amorphous In-Ga-Zn oxide (In:Ga:Zn = 10:1:1), In atom (with a share of the trapped electrons; neighbours O at 2.14, 2.15 and 2.26 Å; nearest metal In at 2.85 Å; 2.05 Å from the defect) at an O vacancy (charge 0; the missing O was bonded to 3 In and 1 Zn; nearest metals In at 2.1 Å, In at 2.1 Å, Zn at 2.6 Å, In at 2.9 Å and Zn at 3.7 Å) by r2SCAN ΔSCF (remark: not checked against measurements; a learned potential made the glass) => core-level In 3d binding-energy shift (relative to its element's mean in the defect-free film) -0.01 eV
amorphous HfO₂ film on amorphous InGa₃Zn₂O₈, In atom (bonded to 3 O at 2.08 to 2.16 Å and 1 N at 2.16 Å; bonded to the added N; 6.0 Å into the amorphous InGa3Zn2O8 from the other interface) at an O vacancy with added N (charge -1; 6.2 Å into the amorphous InGa3Zn2O8 from the interface) in a stack by r2SCAN ΔSCF on HSE06 geometries (remark: atoms' shifts narrowly missed their lab check; one small model of the interface; includes a wider rearrangement of the stack) => core-level In 3d binding-energy shift (relative to the same atom without the defect) -0.28 eV
amorphous In-Ga-Zn oxide (In:Ga:Zn = 4:2:3), In atom (with a share of the trapped electrons; neighbours O at 2.13, 2.18, 2.36, 2.38 and 2.58 Å; nearest metal In at 2.84 Å; 1.78 Å from the defect) at an O vacancy holding one H (charge -1; as H on metal; the missing O was bonded to 2 In and 1 Ga; nearest metals In at 1.8 Å, In at 1.8 Å, Ga at 2.1 Å, In at 3.1 Å and Ga at 3.2 Å) by HSE06 ΔSCF on r2SCAN geometries (remark: not checked against measurements; a learned potential made the glass; it may ionize in a larger cell; metals trap two of the electrons, and in HSE06 such forms are almost never as stable as charge +1; without the cell's charged background, about 0.2 eV higher per unit of positive charge) => core-level In 3d binding-energy shift (relative to its element's mean in the defect-free film) -0.45 eV
amorphous indium-zinc oxide (1:2 In:Zn), In atom (with a share of the trapped electrons; neighbours O at 2.14, 2.22, 2.24 and 2.46 Å; nearest metal Zn at 2.69 Å; 2.37 Å from the defect) at an O vacancy (charge 0; the missing O was bonded to 1 In and 3 Zn; nearest metals Zn at 1.7 Å, In at 2.4 Å, Zn at 2.4 Å, Zn at 2.7 Å and Zn at 3.0 Å) by HSE06 ΔSCF on r2SCAN geometries (remark: not checked against measurements; a learned potential made the glass) => core-level In 3d binding-energy shift (relative to its element's mean in the defect-free film) 0.02 eV
amorphous indium-gallium oxide (2:1 In:Ga), In atom (neighbours O at 2.14, 2.15, 2.15, 2.32 and 2.55 Å; H at 1.74 Å; nearest metal Ga at 3.24 Å; 1.74 Å from the defect) at interstitial H (charge -1; as H on metal; nearest metals In at 1.7 Å, In at 2.7 Å, In at 2.9 Å, In at 3.3 Å and In at 3.4 Å) by LAK ΔSCF on r2SCAN geometries (remark: not checked against measurements; a learned potential made the glass; usually not the lowest form at this charge; includes a lasting rearrangement of the glass; without the cell's charged background, about 0.2 eV higher per unit of positive charge) => core-level In 3d binding-energy shift (relative to its element's mean in the defect-free film) -0.24 eV
amorphous indium-zinc oxide (2:1 In:Zn), In atom (neighbours O at 2.09, 2.12, 2.15, 2.21 and 2.28 Å; nearest metal Zn at 3.25 Å; 2.61 Å from the defect) at interstitial H (charge +1; as a hydroxyl; nearest metals In at 2.6 Å, In at 2.6 Å, In at 2.6 Å, In at 2.7 Å and Zn at 2.8 Å) by HSE06 ΔSCF on r2SCAN geometries (remark: not checked against measurements; a learned potential made the glass; includes a lasting rearrangement of the glass; without the cell's charged background, about 0.2 eV higher per unit of positive charge) => core-level In 3d binding-energy shift (relative to its element's mean in the defect-free film) 0.63 eV
amorphous indium-gallium oxide (3:1 In:Ga), In atom (neighbours O at 2.12, 2.12, 2.14, 2.14 and 2.18 Å; nearest metal Ga at 3.27 Å; 2.84 Å from the defect) at interstitial H (charge +1; as a hydroxyl; nearest metals In at 2.4 Å, In at 2.6 Å, Ga at 2.8 Å, In at 2.8 Å and In at 3.0 Å) by LAK ΔSCF on r2SCAN geometries (remark: not checked against measurements; a learned potential made the glass; includes a lasting rearrangement of the glass; without the cell's charged background, about 0.2 eV higher per unit of positive charge) => core-level In 3d binding-energy shift (relative to its element's mean in the defect-free film) 0.03 eV
amorphous In-Ga-Zn oxide (In:Ga:Zn = 2:1:3), In atom (with a share of the trapped electrons; neighbours O at 2.08, 2.19, 2.25 and 2.64 Å; nearest metal Ga at 2.58 Å; 3.75 Å from the defect) at interstitial H (charge -1; as a hydroxyl; nearest metals Zn at 2.4 Å, Ga at 2.5 Å, Ga at 2.5 Å, Ga at 2.6 Å and Zn at 3.3 Å) by r2SCAN ΔSCF (remark: not checked against measurements; a learned potential made the glass; metals trap two of the electrons, and in HSE06 such forms are almost never as stable as charge +1; includes a lasting rearrangement of the glass; without the cell's charged background, about 0.2 eV higher per unit of positive charge) => core-level In 3d binding-energy shift (relative to its element's mean in the defect-free film) -0.28 eV